Simulation summary

We ran rMS-RPBEl on the neutral Sc vacancy (V_{Sc}) (12-fold site) in Sc6IrSb2 in No. 157 (27-atom supercell, referenced to the pure elements) (remark: doubtful: it includes the strain energy of another functional's geometry) and found that its defect formation energy is 1.94 eV.
When a neutral Si vacancy (next to 4 Si, 2 Ti and 2 V) in ZrTi2VSi8 in Amm2 (36-atom cell) is calculated with HSE06, the density of states within about 0.4 eV of the Fermi level is 0.222 states/eV per atom.
We ran HISS on Sr2UNiO6 in No. 225 (remark: doubtful) and found that its bulk modulus is 141 GPa.
When the (11-20) TiCrC surface in No. 160 (7.4 Å thick film) is calculated with r2SCAN, the surface energy is 2.97 J/m².
When a Ni dopant on a Li site (Ni_{Li}) in Li2Ba2ZrS5 in No. 12 (1/6 substitution) is calculated with PBEsol+SOC, the net spin moment of the cell is 1.007 μB, the largest spin moment on one atom is 0.721 μB and the largest orbital moment on one atom, in size is 0.145 μB.
We ran SevenNet-0 (machine-learned potential) on Lu2SiGeO7 in Cm and found that its shear modulus (Hill average) is 56.93 GPa, its Young's modulus (Hill average) is 150.6 GPa, its highest zone-centre vibration of the computed cell is 1012 cm⁻¹, its energy of mixing from Lu2Si2O7 and Lu2Ge2O7 in the C2/m structure is 6.186 meV/atom, its Poisson's ratio (Hill average) is 0.323 and its longitudinal speed of sound in a polycrystal is 5.828 km/s.
We ran HSE12s on the (110) La9Ga4 surface in No. 87 (8.6 Å thick film) (remark: doubtful: it includes the strain energy of another functional's geometry) and found that its surface energy is 0.99 J/m².
When a S dopant on a Sb site (S_{Sb}) (site 2 of 5) in In4Ga4As3Sb5 in No. 25 (1/10 substitution) is calculated with r2SCAN, the lattice constant a is 4.359 Å, the lattice constant b is 4.348 Å, the lattice constant c is 24.62 Å, the mean distance from the doped site to its 4 nearest neighbours is 2.586 Å and the change in volume per atom is -1.097 %.